Computed values

the AlGaSb (Al content 50%)/AlAsSb (Sb content 93.75%) heterojunction, coherently strained to (001)-oriented GaSb was studied in HSE06 + SOC, where its band offset CBM(AlAs$_{0.0625}$Sb$_{0.9375}$) − CBM(Al$_{0.5}$Ga$_{0.5}$Sb) equals 0.0477 eV, its band offset VBM(Al$_{0.5}$Ga$_{0.5}$Sb) − VBM(AlAs$_{0.0625}$Sb$_{0.9375}$) equals 0.270 eV, its calculated energy gap of Al$_{0.5}$Ga$_{0.5}$Sb equals 1.18 eV and its calculated energy gap of AlAs$_{0.0625}$Sb$_{0.9375}$ equals 1.50 eV.
the Ti$_{5}$Si$_{3}$(10-10) [P6$_{3}$/mcm]/Ba$_{3}$GeO(010) [Pnma] interface was studied in r²SCAN+rVV10 (remark: this method failed a lab check: work of separation), where its ideal work of separation equals 1.73 J/m^2.
a SrMoO$_{4}$(112) [I4$_{1}$/a]/Ca$_{2}$Si(001) [Pnma] heterostructure was studied in r²SCAN+rVV10 with HSE06 band edges, where its band offset VBM(SrMoO$_{4}$) − VBM(Ca$_{2}$Si) equals -4.93 eV and its band offset CBM(SrMoO$_{4}$) − CBM(Ca$_{2}$Si) equals -0.429 eV.
Within r²SCAN, Al$_{2}$Cu$_{4}$Y (space group No. 139) is found to have a density ρ of 6.40 g/cm³, an energy relative to competing phases of 19 meV atom⁻¹, a cohesive energy of the solid of 4.21 eV per atom and a density of states at the Fermi level of 0.37 per eV per atom.
Within HSE06 + SOC, the In$_{0.4375}$Al$_{0.1875}$Ga$_{0.375}$P/InGaAs (In content 31.25%) heterojunction, coherently strained to (001)-oriented In$_{0.375}$Al$_{0.625}$As is found to have a band offset CBM(In$_{0.3125}$Ga$_{0.6875}$As) − CBM(In$_{0.4375}$Al$_{0.1875}$Ga$_{0.375}$P) of -0.638 eV, a band offset VBM(In$_{0.4375}$Al$_{0.1875}$Ga$_{0.375}$P) − VBM(In$_{0.3125}$Ga$_{0.6875}$As) of -0.413 eV, a calculated energy gap of In$_{0.4375}$Al$_{0.1875}$Ga$_{0.375}$P of 1.77 eV and a calculated energy gap of In$_{0.3125}$Ga$_{0.6875}$As of 0.719 eV.
half-Heusler PtScSb (space group No. 216) was studied in DD-RSH-CAM with spin-orbit coupling, where its calculated minimum direct energy gap less the fundamental gap with the dielectric-dependent range-separated hybrid DD-RSH-CAM equals 0.38 eV.
a KAs(001) [P2$_{1}$2$_{1}$2$_{1}$]/BaSnO$_{3}$(100) [Pm-3m] heterostructure was studied in r²SCAN+rVV10 with HSE06 band edges, where its band offset VBM(KAs) − VBM(BaSnO$_{3}$) equals 2.57 eV and its band offset CBM(KAs) − CBM(BaSnO$_{3}$) equals 1.33 eV.
the RuS$_{2}$(100) [Pa-3]/SrTiO$_{3}$(110) [Pm-3m] interface, fit 2 was studied in r²SCAN+rVV10, where its ideal work of separation equals 1.12 J/m^2, its closest atomic contact across the interface equals 2.10 Å and its interface dipole potential step ΔV equals 0.935 eV.
Within r²SCAN+rVV10, P-6m2 WC(11-20) on Cmc21 Si2N2O(100) (remark: this method failed a lab check: work of separation) is found to have an ideal work of separation of 2.84 J/m^2.
the MgB$_{2}$(0001) [P6/mmm]/Na$_{2}$O(110) [Fm-3m] interface, fit 4 was studied in r²SCAN+rVV10, where its closest atomic contact across the interface equals 1.35 Å and its interface dipole potential step ΔV equals 4.40 eV.
the Ca$_{3}$Ti$_{2}$O$_{7}$(100) [Cmc2$_{1}$]/Cu$_{2}$ZnSnS$_{4}$(001) [I-4] interface, fit 3 was studied in r²SCAN+rVV10, where its ideal work of separation equals 1.24 J/m^2, its closest atomic contact across the interface equals 1.97 Å and its interface dipole potential step ΔV equals -1.63 eV.
Within r²SCAN+rVV10, the YB$_{2}$(10-11) [P6/mmm]/Na$_{3}$As(0001) [P6$_{3}$/mmc] interface (remark: this method failed a lab check: work of separation) is found to have an ideal work of separation of 0.849 J/m^2.
a SrZn$_{2}$As$_{2}$(10-11) [P-3m1]/Ge(110) [Fd-3m] heterostructure, fit 3 was studied in r²SCAN+rVV10 with HSE06 band edges, where its band offset VBM(SrZn$_{2}$As$_{2}$) − VBM(Ge) equals -0.500 eV and its band offset CBM(SrZn$_{2}$As$_{2}$) − CBM(Ge) equals -0.0839 eV.
a SrGa$_{2}$Te$_{4}$(010) [Cccm]/ZnO(0001)A [P6$_{3}$mc] heterostructure was studied in r²SCAN+rVV10 with HSE06 band edges, where its band offset VBM(SrGa$_{2}$Te$_{4}$) − VBM(ZnO) equals 1.30 eV and its band offset CBM(SrGa$_{2}$Te$_{4}$) − CBM(ZnO) equals -0.377 eV.
Within r²SCAN+rVV10, the Ta$_{3}$AlC$_{2}$(0001) [P6$_{3}$/mmc]/Cu(111) [Fm-3m] interface is found to have an ideal work of separation of 4.49 J/m^2, a closest atomic contact across the interface of 2.50 Å and a work function of Ta$_{3}$AlC$_{2}$ minus that of Cu of 0.167 eV.
the ZrTe$_{5}$(010) [Cmcm]/Cu(110) [Fm-3m] interface, fit 2 was studied in r²SCAN+rVV10, where its ideal work of separation equals 1.00 J/m^2, its closest atomic contact across the interface equals 2.39 Å and its work function of ZrTe$_{5}$ minus that of Cu equals 0.229 eV.
Within r²SCAN+rVV10, a PdSe$_{2}$/In2Se3-tet van der Waals heterostructure is found to have an areal binding energy of 13.0 meV Å⁻², a d$_{int}$ of 3.32 Å and a potential step due to the interface dipole of 0.0760 eV.
the WSe$_{2}$(0001) [P6$_{3}$/mmc]/ZnO(0001)A [P6$_{3}$mc] interface was studied in r²SCAN+rVV10, where its ideal work of separation equals 0.578 J/m^2, its closest atomic contact across the interface equals 2.75 Å and its interface dipole potential step ΔV equals -0.662 eV.
Within r²SCAN+rVV10, the Cd(0001) [P6$_{3}$/mmc]/Na$_{2}$O(111) [Fm-3m] interface (remark: this method failed a lab check: work of separation) is found to have an ideal work of separation of 0.508 J/m^2.
a stack with a mixed oxide of scandium (50%) and vanadium (50%) between amorphous SiO$_{2}$ and amorphous HfO$_{2}$ was studied in r²SCAN (remark: a learned potential made the glass), where its threshold voltage shift equals -0.174 V, its thickness increase equals 2.91 Å and its relative energy per cation (crystalline oxide = 0) equals -0.008 eV.
Within r²SCAN+rVV10 with HSE06 band edges, a TiTe$_{2}$(0001) [P-3m1] contact to SrCu$_{2}$O$_{2}$(100) [I4$_{1}$/amd] (remark: this method failed a lab check: a barrier's change between two metals on one substrate) is found to have an n-type SBH of 2.18 eV and a p-type SBH of 0.916 eV.
Within r²SCAN+rVV10 with HSE06 band edges, monolayer SnS2 on IrO2(110) (remark: this method failed a lab check: a barrier's change between two contacts, against spectra) is found to have an n-type SBH of 0.927 eV and a p-type SBH of 1.54 eV.
Within r²SCAN+rVV10 with HSE06 band edges, R-3 ZnPtF6(01-12) on P63/mmc WS2(0001) is found to have a band offset VBM(ZnPtF$_{6}$) − VBM(WS$_{2}$) of -3.56 eV and a band offset CBM(ZnPtF$_{6}$) − CBM(WS$_{2}$) of -0.801 eV.
the a-ZrO$_{2}$/Al$_{3}$Sb interface was studied in r²SCAN (remark: a learned potential made the glass; this method failed a lab check: effective work function on HfO₂), where its Φ$_{m}$,eff equals 3.65 eV.
Within r²SCAN, for its lowest face, Rh$_{2}$YSi$_{2}$ (space group No. 139) is found to have a surface energy of 1.68 J/m^2 and an electron work function of 3.74 eV.
a Si(100) [Fd-3m]/NaBr(100) [Fm-3m] heterostructure was studied in r²SCAN+rVV10 with HSE06 band edges, where its band offset VBM(Si) − VBM(NaBr) equals 3.08 eV and its band offset CBM(Si) − CBM(NaBr) equals -1.14 eV.
GaN with an a-Si$_{0.8}$Ta$_{0.2}$O$_{1.28}$N$_{0.55}$ overlayer was studied in r²SCAN with hybrid band edges (remark: a learned potential made the glass; this method failed a lab check: barrier for electrons), where its electron barrier height equals 1.93 eV.
a MoS$_{2}$(0001) [P6$_{3}$/mmc]/InP(111)B [F-43m] heterostructure was studied in r²SCAN+rVV10 with HSE06 band edges, where its band offset VBM(MoS$_{2}$) − VBM(InP) equals -0.870 eV and its band offset CBM(MoS$_{2}$) − CBM(InP) equals -0.806 eV.
P63/mmc BN(0001) on R-3m B(10-11) was studied in r²SCAN+rVV10 with HSE06 band edges, where its band offset VBM(BN) − VBM(B) equals -2.41 eV and its band offset CBM(BN) − CBM(B) equals 1.05 eV.
Within r²SCAN+rVV10, I4/mmm In(101) on R-3m PtTe(0001) is found to have an ideal work of separation of 0.671 J/m^2, a closest atomic contact across the interface of 3.17 Å and a work function of In minus that of PtTe of -0.810 eV.
Ni$_{2}$BaSi$_{2}$ (space group No. 63) (partner: Cu(111), face: (0 0 1)) was studied in r²SCAN, where its W$_{adh}$ with Cu(111) (DFT, r²SCAN) equals 0.81 J/m^2, its wetting ratio with the copper (111) surface calculated using the r²SCAN meta-GGA equals 0.26 and its specific interfacial energy in contact with copper (111) using the r2SCAN functional equals 1.61 J/m^2.
Within r²SCAN with HSE06 band edges, Cu on SiGe(001) (remark: this method failed a lab check: a barrier's change between two nitrides or other such compounds on Si or Ge) is found to have an n-type SBH of 0.668 eV and a p-type SBH of 0.366 eV.